Calculated properties

- zinc blende AlAs, iron replacing aluminum, neutral defect with 5 unpaired electrons: PBEsol on-site force constant of Fe (in any direction) 9.0 eV/Å²
- wurtzite AlN (space group P6₃mc, hexagonal), iron replacing aluminum, defect charge -1, spin magnetic moment 4 μ_B: r2SCAN on-site force constant of Fe (softest direction) 7.3 eV/Å², on-site force constant of Fe (intermediate direction) 7.8 eV/Å², on-site force constant of Fe (stiffest direction) 15.2 eV/Å²
- 4H-SiC, iron interstitial, 4H structure, net charge +2: PBEsol on-site force constant of Fe (softest direction) 21.1 eV/Å², on-site force constant of Fe (intermediate direction) 27.2 eV/Å², on-site force constant of Fe (stiffest direction) 27.2 eV/Å²